Task: estimate the DFT (r2SCAN) result for a Ga atom (neighbours O at 1.80, 1.83 and 1.89 Å; H at 1.65 Å; nearest metal Zn at 3.11 Å; 1.65 Å from the defect) at an O vacancy holding one H (charge -1; as H on metal; the missing O was bonded to 2 Ga and 2 Zn; nearest metals Ga at 1.7 Å, Zn at 2.1 Å, Ga at 2.3 Å, Zn at 2.4 Å and Zn at 2.8 Å) in amorphous GaZnO_x (Ga/Zn = 1/1) (remark: not checked against measurements; a learned potential made the glass; it may ionize in a larger cell; metals trap two of the electrons; without the cell's charged background, about 0.2 eV higher per unit of positive charge; with the core hole its sign may differ).
Answer: initial-state ΔBE(Ga 1s) vs. the Ga mean in the defect-free film 0.02 eV and defect-induced initial-state shift in the Ga 1s binding energy of the same atom 0.21 eV

Q: What does DFT (r2SCAN) give for copper substituting for Sc at the Σ3 (112)[1-10] symmetric tilt grain boundary in L1₂ Al3Sc (solute coverage of 0.61 nm⁻²) (remark: not checked against measurements)?
A: The segregation energy from the same sort of site in bulk Al3Sc (negative if bound) at the most stable site is -1.48 eV.

Q: What does hybrid DFT (HSE06) give for the Mg_In–Sn_In pair in bixbyite indium sesquioxide (charge +1, spin 1/2, on the In site with 6 O at a mean 2.18 Å and the In site with 6 O at a mean 2.19 Å, about C1 symmetry, nucleus: In with 6 O at 2.16 to 2.29 Å, 2.29 Å from the atom with the most spin) (remark: the isotropic part lacks core polarization)?
A: The A_iso(¹¹⁵In) is -58.1 MHz and the anisotropic ¹¹⁵In hyperfine interaction constant b (A∥ = a + 2b) is -2.12 MHz.

Q: What does r2SCAN+rVV10 give for a freestanding (111)-oriented Hf0.5Zr0.5O2 thin film 6 cation layers thick, cut from the ferroelectric orthorhombic Pca2_1 phase (polar axis c, Hf and Zr in alternate planes, with 1 × (OH⁻ added on the positive face and H⁺ added on the negative face), doped with 2 N for O and 1 O vacancy per 45 Å² cell, dopants in the middle layers) (remark: not checked against measurements; sensitive to the arrangement of H; its sign can depend on which middle layer the dopants took)?
A: The change in the vacuum level difference across the slab relative to the undoped slab (positively polarised face minus negatively polarised face) is 0.10 eV.

Q: What does r2SCAN+rVV10 give for In adatom at a close-packed Ag(100) step (remark: this method missed its lab check on metal adatoms)?
A: The adatom binding energy at the foot of the step, relative to the free atom (negative if bound) is -3.045 eV.

Task: estimate the HSE06 on r2SCAN geometries result for an O atom (neighbours Zn at 1.93 Å (which has 4 O), Zn at 1.97 Å (4 O), Zn at 1.97 Å (4 O), In at 2.20 Å (5 O); 2.74 Å from the defect) at an O vacancy (charge 0; the missing O was bonded to 2 In and 2 Zn; nearest metals Zn at 1.7 Å, In at 2.1 Å, In at 2.1 Å, Zn at 2.7 Å and Zn at 3.3 Å) in amorphous InZnO_x (In/Zn = 1/2) (remark: such values missed their lab check; a learned potential made the glass; it may ionize in a larger cell; the sign means little, as η is near 1).
Answer: ¹⁷O QCC (C_Q) -2.07 MHz and asymmetry parameter of the nuclear quadrupole interaction 0.92

Q: What does ωB97X-D3(BJ) give for the reactant complex (RC) for the ligand-exchange reaction Sn(CH3)3Cl + Al(CH3)3 → Sn(CH3)4 + Al(CH3)2Cl in the gas phase (multiplicity: singlet)?
A: The entropy change from the isolated reactants at 298 K and 1 bar is -153.3 J/(mol K) and the sum of Hirshfeld charges on the atoms of the first reactant is 0.27 e.

Task: estimate the RPBE//rev-vdW-DF2 result for H2 on Al/Rh-terminated RhAl(110) with 4.9 preadsorbed I atoms/nm² (slab area 1.01 × 10⁻¹⁴ cm² per cell) (remark: the same calculation in rev-vdW-DF2 missed its lab check on clean surfaces; it may split as it lands).
Answer: change in E_ads with respect to the pristine surface (positive = less strongly bound) 0.38 eV

Task: estimate the ωB97X-D3(BJ) result for gaseous Sc(NH2)(OEt)2⁻ (doublet, anion of: amidodiethoxoscandium).
Answer: Sc partial atomic charge (Hirshfeld) 0.14 e, net charge on the amido ligand from Hirshfeld population analysis -0.35 e, Hirshfeld charge of each OEt ligand -0.39 e, spin population (Hirshfeld) of the scandium atom 0.90, Hirshfeld spin population on the NH2 ligand 0.03 and Hirshfeld spin population on each ethoxo ligand 0.03

Task: estimate the HSE06-D3(BJ) on r2SCAN+rVV10 geometries result for a parallel bilayer of MgBr2 on ZrSe2 midway between AbC AbC and AbC BcA stacking (sites lettered from the bottom, anions in capitals, strained to a common lattice) (remark: not checked against measurements).
Answer: electrostatic potential jump from the vacuum below to the vacuum above 78.8 mV

Task: estimate the PBE0-D3(BJ)//ωB97X-D3(BJ) result for an intermediate of the gas-phase abstraction Ti(N(CH3)2)2Cl2 + H → Ti(N(CH3)2)2Cl + HCl (doublet, with both the old and the new bonds, off the path) (remark: not checked against measurements).
Answer: ΔH_298 with respect to the isolated reactants -34.9 kJ mol⁻¹

Q: What does DFT (r2SCAN) give for the Na_Ca–F_i pair in calcium difluoride (Fm-3m) (charge 0, Cs symmetry, local vibrational mode: the highest of 3, an asymmetric F-F-F stretch) (remark: the structure may be metastable in r2SCAN; the structure changed as it relaxed)?
A: The vibrational frequency in the harmonic approximation is 611 1/cm and the ω_harm (72-site cell, 1 k-point) is 611 1/cm.

Task: estimate the ωB97X-D3(BJ) result for the pre-reactive complex for the protonolysis reaction Ta(CH3)3Cl2 + CH3OH → Ta(CH3O)(CH3)2Cl2 + CH4 in the gas phase (multiplicity: singlet).
Answer: entropy change from the isolated reactants at 298 K and 1 bar -158.6 J/(mol K) and sum of Hirshfeld charges on the atoms of the first reactant -0.18 e

Q: What does DFT (r2SCAN) give for Cl on C's site next to Sc on Si's site in 4H-SiC (P63mc) (4H polytype, charge 0, Cs symmetry, atom: the defect's Cl, with 3 Si and 1 Sc as neighbours)?
A: The ωE (stiffest axis, all other atoms clamped) is 308 1/cm, the second-highest vibrational wavenumber from the single-atom partial Hessian (all other atoms frozen) is 285 1/cm, the ν̃_E (softest axis, all other atoms fixed) is 251 1/cm and the ωE (stiffest axis, all other atoms clamped, 96-site cell, 1 k-point) is 305 1/cm.

Q: What does HSE06 on r2SCAN geometries give for InGaZnO4:Ta (R3m, 11.1% substitution on the Zn site, [Ta] = 1.4×10²¹ cm⁻³) (gallium and zinc occupying different crystal layers, neutral dopant superlattice, r2SCAN cell parameters of the undoped host, site symmetry m (Cs), SOC excluded) (remark: not checked against measurements; another form is close in energy, and other methods may prefer it)?
A: The rms electron–defect scattering matrix element of the dopant multiplied by supercell volume Ω, for q = 0.73 Å⁻¹ at 1.51 eV from the conduction band edge is 32 eV Å³.

Q: What does LAK on r2SCAN geometries give for SiGe (F-43m) with Cd on 3.12% of the Ge sites (7.3×10²⁰ cm⁻³) (ordered alloy, periodic array of neutral dopants, at the undoped r2SCAN lattice, no spin-orbit coupling) (remark: not checked against measurements; its carriers are neither clearly free nor bound)?
A: The energy of the L valley above the CBM (undoped) is 0.451 eV and the doping-induced change in the conduction valley offset EL − Ec is 0.014 eV.

Task: estimate the rev-vdW-DF2 result for a 4-atom Co cluster on β-Si3N4(10-10) with 4.5 NH2 and 4.5 NH per nm² (lowest form found, unreacted with the surface) (remark: the same calculation in r2SCAN+rVV10 missed its lab check; may include a change of the surface itself; an atom lies within the surface; the flat form isn't level).
Answer: adatom detachment energy (one atom, final state an isolated adatom) 2.56 eV

Task: estimate the r2SCAN+rVV10//rev-vdW-DF2 result for the transfer of one chlorine atom from Al(CH3)2Cl* to the surface, leaving Al(CH3)2*, on NiAl(110) (Al/Ni-terminated, 3.2 preadsorbed PF3/nm²) (slab area 0.94 × 10⁻¹⁴ cm² per cell) (remark: the same calculation in rev-vdW-DF2 missed its lab check on clean surfaces' barriers; it may split as it lands; no saddle was found on the path).
Answer: forward barrier on the proposed reaction coordinate, measured from the adsorbed reactant 0.06 eV

Task: estimate the harmonic transition-state theory on optB88-vdW//rev-vdW-DF2 result for the dissociation of adsorbed (CH3)2NNH2 into CH3N(CH2)NH2* and H* on Ru(0001) bearing 1.3 hexafluoroacetylacetonate per nm² (1.59 nm² cell, hfac: hexafluoroacetylacetonate) (remark: the same calculation in rev-vdW-DF2 missed its lab check on clean surfaces' barriers; may be too fast, as any rise to the separated fragments isn't counted).
Answer: log10(k1/s⁻¹), forward step, T = 200 °C 7.1, log10(k1/s⁻¹), forward step, T = 300 °C 8.1 and log10(k1/s⁻¹), forward step, T = 400 °C 8.8

Q: What does hybrid DFT (HSE06) give for near-interface O interstitial in HfSiO4/Si(001) (0.8 Å into the Si from interface 2, the lower (001) face of Si against HfSiO4, bonded to 2 Si at charge 0, bonded to 1 Hf + 1 Si at charge -2) (remark: one site in one model; the defect moves or rebonds away from this site; its depth differs with its charge)?
A: The net magnetic moment (spin only) in charge state -2 is 0.00 μ_B, the nearest-neighbor distance of the O atom, to Si, charge state -2 is 1.572 Å and the partial charge of the oxygen atom from intrinsic atomic orbitals, charge state -2 is -0.85 e.

Task: estimate the rev-vdW-DF2 result for the band of the antisymmetric Sn-H stretch of SnH3 bonded to Si (one mode per cell) at the reacting site after the step SnH4(g) → SnH3* + H* (at two bonded surface atoms (bare Si and bare Si)) on Si(110) surface with all other sites capped by H (computational cell 1.3 nm² in area) (remark: the product may have lower forms).
Answer: bond length averaged over the stretching bonds 1.729 Å

Q: What does binary-encounter-Bethe (BEB) theory on G0W0 levels//ωB97X-D3(BJ) give for gaseous Mg(NH2)(NHtBu) (name: amido(tert-butylamido)magnesium) (remark: not checked against measurements)?
A: The Maxwellian EII rate coefficient at kT_e = 2 eV is 8.5e-16 m³/s, the Maxwellian EII rate coefficient at kT_e = 3 eV is 5.6e-15 m³/s, the Maxwellian EII rate coefficient at kT_e = 5 eV is 3.2e-14 m³/s and the Maxwellian EII rate coefficient at kT_e = 10 eV is 1.5e-13 m³/s.

Q: What does RPBE give for a single Ru adatom at a close-packed step of V(110) (remark: the same calculation in r2SCAN+rVV10 missed its lab check on barriers; the program warned about an electronic state)?
A: The E_hop for descent over the step (from the upper edge) is 1.541 eV and the push-out barrier for step descent, from the upper edge is 0.354 eV.

Task: estimate the binary-encounter-Bethe (BEB) theory on Hartree-Fock orbitals with an ωB97M-V threshold result for gaseous Co(OAc)2 (name: bis(acetato)cobalt) (remark: not checked against measurements; its ionization threshold is unsure; Hartree-Fock's electronic state differs from DFT's, so it's rougher).
Answer: electron-impact total ionization cross section (TICS) at 10 eV 0.00551 Å², electron-impact total ionization cross section (TICS) at 12 eV 0.0496 Å², electron-impact total ionization cross section (TICS) at 15 eV 0.702 Å² and electron-impact total ionization cross section (TICS) at 20 eV 3.26 Å²